Calculations on the reaction MoH2Cp2* → MoH2(Cp)* + (Cp)* on Si-terminated hexagonal MoSi2(10-11) with harmonic transition-state theory on optB88-vdW//rev-vdW-DF2 (remark: the same calculation in rev-vdW-DF2 missed its lab check on barriers; DFT didn't follow the whole path) yield a log10(k_1/s⁻¹), forward step, T = 200 °C of 1.4, a log10(k_1/s⁻¹), forward step, T = 300 °C of 3.6, a log10(k_1/s⁻¹), forward step, T = 400 °C of 5.1, a log10 of the backward rate constant in site⁻¹ s⁻¹ at 300 °C and unit coverages of -9.0 and a base-10 logarithm of the reactive sticking coefficient at 300 °C of -2.2. Calculations on the reaction H2* → 2 H* on Al-terminated RuAl(100) precovered with 7.4 Al per nm² (slab cell with a surface area of 1.07 nm²) with harmonic transition-state theory on optB88-vdW//rev-vdW-DF2 (remark: the same calculation in rev-vdW-DF2 missed its lab check on clean surfaces' barriers; a stray imaginary mode, so a lower structure may lie near) yield a log10(k_1/s⁻¹), forward step, T = 200 °C of 2.6, a log10(k_1/s⁻¹), forward step, T = 300 °C of 3.8 and a log10(k_1/s⁻¹), forward step, T = 400 °C of 4.7. With harmonic transition-state theory on r2SCAN+rVV10//rev-vdW-DF2, we obtain for the surface reaction CCHCHCHC_ads → CCHCHCC_ads + H_ads on RhAl(110), Al/Rh termination (remark: the same calculation in rev-vdW-DF2 missed its lab check on barriers) a log10(k_1/s⁻¹), forward step, T = 200 °C of -4.6, a log10(k_1/s⁻¹), forward step, T = 300 °C of -1.5, a log10(k_1/s⁻¹), forward step, T = 400 °C of 0.7 and a log10 of the backward rate constant in site⁻¹ s⁻¹ at 300 °C and unit coverages of 1.5. Calculations on SiClF_ads → SiF_ads + Cl_ads on silicon-terminated NbSi₂(101̄2) with harmonic transition-state theory on RPBE//rev-vdW-DF2 yield a log10(k_1/s⁻¹), forward step, T = 200 °C of 9.5, a log10(k_1/s⁻¹), forward step, T = 300 °C of 10.0, a log10(k_1/s⁻¹), forward step, T = 400 °C of 10.3 and a log10 of the backward rate constant in site⁻¹ s⁻¹ at 300 °C and unit coverages of 5.1. With harmonic transition-state theory on RPBE//rev-vdW-DF2, we obtain for the surface reaction SiH₂OC(CH₃)(CHC(CH₃)(O))(ads) → acac(ads) + SiH₂(ads) on NiSi₂(111) with Si termination (acac: acetylacetonate) a log10(k_1/s⁻¹), forward step, T = 200 °C of 6.8, a log10(k_1/s⁻¹), forward step, T = 300 °C of 8.2, a log10(k_1/s⁻¹), forward step, T = 400 °C of 9.2 and a log10 of the backward rate constant in site⁻¹ s⁻¹ at 300 °C and unit coverages of 8.8. With harmonic transition-state theory on r2SCAN+rVV10//rev-vdW-DF2, we obtain for the loss of SiI₃ from adsorbed cyclo[CH(SiI₃)CHCHCHCH] to give Cp(ads) and SiI₃(ads) on C49-TiSi₂(021) terminated by silicon (cell setting a < c < b) (remark: the same calculation in rev-vdW-DF2 missed its lab check on barriers) a log10(k_1/s⁻¹), forward step, T = 200 °C of 1.0, a log10(k_1/s⁻¹), forward step, T = 300 °C of 3.3, a log10(k_1/s⁻¹), forward step, T = 400 °C of 4.9 and a base-10 logarithm of the reactive sticking coefficient at 300 °C of -3.6. Calculations on the reaction Mo(CH2CHCH2)Cp(CO)2* + O* → Mo(CH2CCH2)Cp(CO)2* + OH* on Mo(321) with harmonic transition-state theory on rev-vdW-DF2 (remark: this method missed its lab check on barriers; the barrier may be far too high, as the path may not begin at the reactant's lowest pose; only an estimate, as no saddle converged) yield a log10 of the forward rate coefficient in s⁻¹ per surface site at 200 °C, for unit coverages of the reactants of -4.6, a log10 of the forward rate coefficient in s⁻¹ per surface site at 300 °C, for unit coverages of the reactants of -1.3, a log10 of the forward rate coefficient in s⁻¹ per surface site at 400 °C, for unit coverages of the reactants of 1.0 and a log10 of the backward rate constant in site⁻¹ s⁻¹ at 300 °C and unit coverages of 1.4. With harmonic transition-state theory on rev-vdW-DF2, we obtain for the reaction HN(CH3)2* → N(CH3)2* + H* on Ni/Si-terminated NiSi(111) (remark: this method missed its lab check on barriers) a log10(k_1/s⁻¹), forward step, T = 200 °C of 6.5, a log10(k_1/s⁻¹), forward step, T = 300 °C of 7.6, a log10(k_1/s⁻¹), forward step, T = 400 °C of 8.4, a log10 of the backward rate constant in site⁻¹ s⁻¹ at 300 °C and unit coverages of 2.8 and a base-10 logarithm of the reactive sticking coefficient at 300 °C of 0.0.